1. Ga3AsP2 (Cmc21), interstitial H: the study of a defect (r²SCAN, against HSE06's band edges) defect's formation energy in mid-gap, under the growth that favours it 2.24 eV
2. tetragonal BiCuI4 (#91), interstitial H atom: the study of a defect (r²SCAN+rVV10, against HSE06's band edges) defect's formation energy in mid-gap, under the growth that favours it 1.66 eV
3. BAs (P63mc), interstitial H: the study of a defect (r²SCAN+rVV10, against HSE06's band edges) defect's formation energy in mid-gap, under the growth that favours it 3.05 eV
4. triclinic Rb5Li4CuMg2Zn3TeS9 (#1), P-for-S substitution: the study of a defect (r²SCAN+rVV10, against HSE06's band edges) defect's formation energy in mid-gap, under the growth that favours it 1.67 eV
5. hexagonal Ba3Al4O9 (#182), Be-for-Al substitution: the study of a defect (r²SCAN, against HSE06's band edges, with one trapped carrier's self-interaction removed) defect's formation energy in mid-gap, under the growth that favours it 0.38 eV
6. orthorhombic CuBr (#62), interstitial H atom: the study of a defect (r²SCAN, against HSE06's band edges) defect's formation energy in mid-gap, under the growth that favours it 1.41 eV
7. β-Mg2SiO4, interstitial Na atom: the study of a defect (r²SCAN, against HSE06's band edges, with one trapped carrier's self-interaction removed) defect's formation energy in mid-gap, under the growth that favours it 3.37 eV, mid-gap cost of interstitial Na from its element 2.04 eV
8. KNi2GaO6 (P-31m), Co on Ni's site: the study of a defect (r²SCAN, against HSE06's band edges) defect's formation energy in mid-gap, under the growth that favours it 0.72 eV
9. orthorhombic W2MoCl6 (#64), interstitial H atom: the study of a defect (r²SCAN+rVV10, against HSE06's band edges) defect's formation energy in mid-gap, under the growth that favours it 2.18 eV
10. rhombohedral SrTa2As2O9 (#166), interstitial Cu atom: the study of a defect (r²SCAN+rVV10, against HSE06's band edges) defect's formation energy in mid-gap, under the growth that favours it 0.65 eV, mid-gap cost of interstitial Cu from its element 0.65 eV
11. monoclinic SrNdAlGeO6 (#15), interstitial Ru atom: the study of a defect (r²SCAN, against HSE06's band edges) defect's formation energy in mid-gap, under the growth that favours it 8.10 eV, mid-gap cost of interstitial Ru from its element 8.10 eV
12. orthorhombic inverse perovskite Ca3SiO (#62), Ag-for-Ca substitution: the study of a defect (r²SCAN, against HSE06's band edges) defect's formation energy in mid-gap, under the growth that favours it 1.16 eV
13. orthorhombic Rb2CuI3 (#62), interstitial H atom: the study of a defect (r²SCAN, against HSE06's band edges) defect's formation energy in mid-gap, under the growth that favours it 1.80 eV, formation energy of interstitial H⁺ at the valence-band top 0.91 eV
14. tetragonal PbCd7Be8Te16 (#81), interstitial H atom: the study of a defect (r²SCAN+rVV10, against HSE06's band edges) defect's formation energy in mid-gap, under the growth that favours it 0.67 eV
15. monoclinic Ag2Ta4O11 (#15), N-for-O substitution: the study of a defect (r²SCAN, against HSE06's band edges) defect's formation energy in mid-gap, under the growth that favours it 3.42 eV
16. Ca2AsI (R-3m), Na on Ca's site: the study of a defect (r²SCAN+rVV10, against HSE06's band edges, with one trapped carrier's self-interaction removed) defect's formation energy in mid-gap, under the growth that favours it 0.60 eV